When a nanosheet of HfSiTe (+2% biaxial strain in its plane) is calculated with PBEsol, the work function Φ is 4.73 eV.
We ran HSE06 on Sr3HfMn2O9 (No. 99) (-2.25% biaxial strain in the (001) plane) and found that its magnetic moment is 0.00 μB per atom.
We ran PBE on LiSbSe2 (No. 166) and found that its harmonic average of the effective mass of holes over crystal directions is 0.703 m₀.
We ran r2SCAN on CrMnSe2 (No. 164) (at 10 GPa) (remark: not the ground state) and found that its magnetic moment is 1.87 μB per atom.
We ran PBE on RuTiSn (No. 194) and found that its volume per atom is 16.9 Å³ per atom.
In the lab, unstrained BaTiO3 (tetragonal, P4mm) shows a band gap of 3.3 eV. When tetragonal perovskite BaTiO3 (+1.6% biaxial strain in the (100) plane) is calculated with r2SCAN+D3(BJ), the computed Eg is 2.22 eV.
We ran PBEsol on HfMoC2 (No. 123) (on the lattice of TaMoC2) and found that its density of electronic states g(E) within roughly 0.2 eV on either side of the Fermi level is 0.375 states/eV per atom and its mean magnitude of the group velocity on the Fermi surface is 6.982 10⁵ m/s.
We ran SevenNet-l3i5 (machine-learned potential) on Sn3STe2 (No. 164) and found that its bulk elastic modulus is 44 GPa.
When TaSTe (No. 160) is calculated with r2SCAN+rVV10, the density of electronic states g(E) within roughly 0.2 eV on either side of the Fermi level is 0.848 states/eV per atom and the mean magnitude of the group velocity on the Fermi surface is 2.462 10⁵ m/s.
We ran r2SCAN on Ta3Ga (No. 223) and found that its D_calc is 14.75 g/cm³, its avg. NN distance rNN is 2.659 Å, its lattice parameter a is 5.167 Å and its average distance from the Ta site to its 14 nearest neighbors is 3.002 Å.
We ran revPBE on RhAl (No. 187) and found that its density of electronic states g(E) within roughly 0.2 eV on either side of the Fermi level is 0.720 states/eV per atom and its mean magnitude of the group velocity on the Fermi surface is 4.927 10⁵ m/s.
We ran SevenNet-0+D3(BJ) (machine-learned potential) on BiVC2 (No. 186) (-2.4% biaxial strain in the (0001) plane) (remark: doubtful: it relaxed to a cell whose proportions differ from the given one's by over 8%) and found that its strain energy Es is 8.607 meV atom⁻¹ and its average in-plane stress (tensile positive) is -4.125 GPa.
When LaTaO4 (No. 115) is calculated with PW91, the harmonic average of the effective mass of holes over crystal directions is 4.689 m₀.
We ran revPBE on Mg3Au (No. 194) and found that its computed Eg is 0.00 eV.
When Ti3Mo3Co7 (No. 160) is calculated with r2SCAN, the density of electronic states g(E) within roughly 0.4 eV on either side of the Fermi level is 1.127 states/eV per atom.
When In2GaAl3N6 (No. 8) (+1.5% shear strain between [100] and [010]) is calculated with PBEsol, the average electron effective mass is 0.20 m₀.
We ran HSE06@PBE on Al2PAs (No. 156) (+3% uniaxial strain along [0001], other dimensions held) and found that its computed minimum direct energy gap is 2.909 eV.
When Ag2SbPS4 (No. 12) is calculated with PET-OMAD-S (machine-learned potential), the bulk elastic modulus is 82 GPa.
We ran MACE-MPA-0 (machine-learned potential) on BaReO3 (No. 221) (+0.5% biaxial strain in the (111) plane) and found that its volume per atom is 13.5 Å³ per atom.
When Fe2Co4InPb (No. 166) is calculated with LDA, the largest on-site spin moment is 3.036 μ_B.
When Sr2HfTiO6 (No. 123) (-1.5% biaxial strain in the (100) plane) is calculated with PBEsol, the average electron effective mass is 0.59 m₀.
We ran PBE+D3(BJ) on InTe (P63/mmc) (-3.6% biaxial strain in the (0001) plane) and found that its strain perpendicular to the (0001) plane is 2.007 %.
When Al2B3N3P2 (No. 8) is calculated with SevenNet-0 (machine-learned potential), the E_f is -0.57 eV per atom.
We ran PBEsol on Sc5In2GaN8 (Cm) (+1.5% uniaxial strain along [100], other dimensions held) and found that its avg. NN distance rNN is 2.223 Å, its shortest N–neighbor distance in the first coordination shell is 2.167 Å and its distance from nitrogen to the furthest atom in its first coordination sphere is 2.358 Å.
When Nb2WMo2 (No. 166) (-2% biaxial strain in the (0001) plane) is calculated with r2SCAN, the lattice parameter a is 4.450 Å, the unit-cell edge length c is 14.29 Å, the D_calc is 11.42 g/cm³, the avg. NN distance rNN is 2.724 Å, the shortest Mo–neighbor distance in the first coordination shell is 2.712 Å and the distance from molybdenum to the furthest atom in its first coordination sphere is 2.878 Å.
We ran PBE on Ru2PtCuAl2 (P4/mmm) (remark: doubtful: the average over energy may be far from the value at the Fermi level itself, and can even change the other way) and found that its density of electronic states g(E) within roughly 0.2 eV on either side of the Fermi level is 0.953 states/eV per atom.
When HfZrMo2O8 (No. 21) is calculated with HSEsol, the magnetic moment is 0.33 μB per atom.
When Al4NPAs2 (Cm) (+3% biaxial strain in the (001) plane) is calculated with PBEsol, the strain energy Es is 14.09 meV atom⁻¹ and the average in-plane stress (tensile positive) is 3.952 GPa.
We ran r2SCAN on Nb3VO8 (Cmmm) (remark: not the ground state) and found that its lattice parameter a is 6.706 Å, its unit-cell edge length b is 6.768 Å, its unit-cell edge length c is 6.066 Å, its D_calc is 5.521 g/cm³ and its avg. NN distance rNN is 1.999 Å.
When a nanosheet of PtSSe is calculated with LDA, the E_vac − E_VBM is 6.06 eV.
We ran PBE on C3Sn3N8 (No. 174) (at 10 GPa) and found that its lattice parameter a is 7.474 Å, its unit-cell edge length c is 2.902 Å, its D_calc is 5.964 g/cm³, its avg. NN distance rNN is 1.630 Å and its average distance from the C site to its 4 nearest neighbors is 1.560 Å.
We ran GFN1-xTB (tight binding) on Pb6Sn2Se3Te5 (Amm2) (+1% biaxial strain in the (001) plane, other dimensions held) and found that its strain energy Es is 5.019 meV atom⁻¹ and its average in-plane stress (tensile positive) is 2.872 GPa.